DFT results

[r²SCAN, with a core hole] AlB2-type ThNi₂, element: Ni: site-averaged nickel 2p3/2 XPS binding energy calculated with a core hole = 852.37 eV, site-to-site spread in Ni 2p3/2 binding energy (max − min) = 0.00 eV
[r²SCAN] LiZrRuSn (space group F-43m): r2SCAN logarithmically averaged phonon energy ħω_log = 16.8 meV, r2SCAN London penetration depth λ_L in the clean limit = 69 nm, r2SCAN superconducting coherence length in the clean limit = 17 nm, superconducting gap variation over the Fermi surface (r2SCAN) = 18 %, λ⟨ω²⟩ (r2SCAN) = 371 meV²